Computed values

crystal, symmetry, case, functional, remark, result
one Co adatom at the triangular-microfaceted B step of the Pd(111) surface, -, -, RPBE, "the same calculation in r2SCAN+rVV10 missed its lab check on metal adatoms; the adatom is metastable, as it's lower once it enters or rearranges the surface; the slab's magnetism may be an artefact", "adsorption energy at the step foot, relative to the free atom (negative = bound) -3.664 eV"
monoclinic hafnia, P21/c, "titanium-on-hafnium substitution paired with nitrogen in an interstitial position (Ti_Hf–N_i), net magnetization 0 μB (q = +3), 1 μB (q = +2), metastable geometry for q = +2", HISS, it has rearranged away from the named sites; the host also self-traps holes; such values missed their lab check, "vertical PL energy, valence band hole captured by the defect at q = +2 2.24 eV; vertical valence-band-to-defect transition energy, initial charge +3 4.58 eV"
clean GaSb(110), -, "etch step (*Br)(*SbH)GaBr2 → the surface without it + GaBr3(g) (GaBr3 leaving; once the site has reacted with 3 HBr), 1.58 nm^2 surface supercell", rev-vdW-DF2//r²SCAN+rVV10, not checked against measurements; no saddle was found, E_act 1.28 eV
C-type yttria, -, "calcium-on-yttrium substitution paired with a germanium-on-yttrium substitution (Ca_Y–Ge_Y), ground-state configuration in each charge state", DD-r²SCAN, the supercell may bias an open shell's anisotropy; not checked against measurements, "biaxial strain coefficient of the defect formation energy ((001) plane, tensile positive), lowest value over all orientations, charge state +2, Fermi energy at the valence-band edge 3 meV/%; max. slope of formation energy vs. (001) biaxial tensile strain across orientational variants of the defect, q = +2, E_F = VBM 67 meV/%; lowest slope of formation energy vs. tensile strain among defect orientations, uniaxial stress along [110], charge +2, Fermi level at the valence band maximum 0 meV/%; max. dE_f/dε over orientations (uniaxial stress ∥ [110], tensile ε > 0, q = +2, E_F = E_VBM) 32 meV/%"
aqueous [Zr(C2H3O2)(OH)(H2O)5]²⁺, -, "dodecahedral, singlet, ligand bound by 2 carboxyl O; ligand, in any protonation state: acetate", ωB97M-V/SMD//B3LYP-D4 with no outer waters, -, "E(HOMO) -11.310 eV; LUMO energy level (E_LUMO, potentially a diffuse state) 0.389 eV; implicit-solvent free energy of solvation -898.5 kJ mol⁻¹; dipole moment about the center of mass 6.64 D"
O impurity in a Σ5(001) twist boundary of FCC Ir, -, number of solute atoms per unit GB area = 1.35 nm⁻², RPBE, the same calculation in r2SCAN missed its lab check, "lowest segregation energy E_seg,min with respect to the most stable solute site in bulk Ir (negative if bound) -1.33 eV"
complex of one oxygen vacancy and 2 fluorine atoms near the interface of orthorhombic-phase Hf0.5Zr0.5O2(100) on amorphous Al2O3, -, 0.0 Å from interface 1 on the amorphous Al2O3 side, DFT (r2SCAN), one site in one model; a lower structure may be missing; not checked against measurements, binding energy (positive if bound) relative to 2 free F atoms (Fermi level at mid-gap of orthorhombic Hf0.5Zr0.5O2) 9.41 eV
gas-phase reaction HfCp2Cl2 + Si(OSiH3)3 → HfCp2Cl + SiCl(OSiH3)3, -, "second reactant: a molecular model of an E′ centre, which is a threefold Si with an unpaired electron; surface modeled: silica", PBE0-D3(BJ)//ωB97X-D3(BJ), not checked against measurements; strong spin-orbit coupling is left out, doublet TS enthalpy relative to isolated reactants (T = 298 K) -2.5 kJ mol⁻¹
"SnO2(110) (rutile, fluorinated, F coverage 9.3 nm⁻²)", -, "reaction Sn(NH2)* + 3 F* → Sn vacancy + SnF3(NH2)(g) at a top Sn atom (originally bonded to 5 O and 1 F), 1.29 nm^2 surface supercell", RPBE//r²SCAN+rVV10, not checked against measurements; a state may be metastable; sensitive to the slab's thickness, energy change on desorption of the etch product 2.56 eV
low-cristobalite SiO2(101) (single-silanol coverage: 4.9 nm⁻²), -, "band of the O-H stretch of weakly hydrogen-bonded OH bonded to Si (2 modes per cell) at the reacting site after the step O-MoCl4* + SiH4 → O-MoHCl3* + SiH3Cl (earlier: MoCl5 binds at O-H and loses Cl as HCl), supercell cross-section 1.6 nm²", r²SCAN+rVV10, the product may have lower forms, average bond length for the stretching mode 0.965 Å; HB length (H...Cl) 2.45 Å
O at an interstitial site in amorphous Ga-Zn oxide (Ga:Zn = 1:1 at. ratio), -, mean over 4 sites with 1 Ga + 3 Zn around the defect's anion, hybrid DFT (HSE06), a learned potential made the glass; not checked against measurements; a lower hop is often missed, "lowest single-hop barrier (charge -2, the spare oxide ion moves on) 0.70 eV"
reaction Si2H6* + Cl* → SiH3SiH2* + HCl* on Si-terminated IrSi(011) (axes b < a < c) precovered with 8.9 Cl per nm², -, cell cross-section 1.57 nm^2, optB88-vdW//rev-vdW-DF2, not checked against measurements, energy of reaction with all species adsorbed separately -0.51 eV
hexagonal gallium nitride, -, "manganese-on-gallium substitution paired with a nitrogen monovacancy (Mn_Ga–V_N), spin state with total moment 5 μB for defect charge 0 and 4 μB for defect charge -1", HISS, this method missed its lab check, acceptor level (0/-) above E_v 3.63 eV; acceptor level (0/-) below E_c 0.43 eV
Nb_n cluster (n = 6) on a clean wurtzite ZnO(10-10) slab, -, "adsorption only, no surface reaction", rev-vdW-DF2, "the same calculation in r2SCAN+rVV10 missed its lab check; a larger cell may hold a lower, longer shape; rests on an intact structure that is metastable against reacting with the surface; the flat form isn't level", ΔE(upright or heaped − flat-lying) -0.40 eV
NbC (niobium monocarbide), Fm-3m, iridium-on-niobium substitution (Ir_Nb), DFT (r2SCAN), -, QTAIM atomic charge q(Ir) 0.57 e; Ir magnetic moment 0 μ_B; V_rel -1.8 Å3; minimum Ir-C distance 2.23 Å
bilayer of GaSe-type Ga2SSe (S-Ga-Ga-Se from the bottom) on SnS2 in AbC CbbC stacking, -, "site order bottom to top, uppercase = anion, coherently strained layers", optB86b-vdW, not checked against measurements, ΔV (top vacuum − bottom vacuum) 296.1 mV